According to DD-PBE0 on HSE06 geometries, a hydrogen interstitial in boron nitride (No. 216) (charge 0, spin 1/2, about C3v symmetry, nucleus: N with 4 B at 1.55 to 1.56 Å, 3.66 Å from the atom with the most spin, mean of 3 alike) has a ¹⁴N Fermi contact hyperfine constant of 8.59 MHz, a ¹⁴N dipolar HFCC A_dip (A∥ = A_iso + 2A_dip) of 0.47 MHz, a ¹⁴N nuclear quadrupole coupling constant of -0.24 MHz and a ∫(ρ↑ − ρ↓) dV over the atom's Voronoi cell of 0.009 electrons.
At the ωB97M-V/SMD//B3LYP-D4 level, the first transition state in the aqueous cleavage of the Ga-O bond of Ga(OH)2(H2O)-OSi(OH)3 (a cluster model of a silicate of Ga) by HF with H3O⁺ (3 further explicit waters, etchant at 1 mol/L, its parts already together, a path on which the metal first binds the new group; at this point: Ga-F forms and H transfer) shows a bond order (Wiberg) of the Ga–O linkage to the departing fragment of 0.65, an IAO partial charge of the central Ga of 1.41 e, a leaving O atom charge (IAO) of -1.01 e and a Ga-F WBO (bond being formed) of 0.07.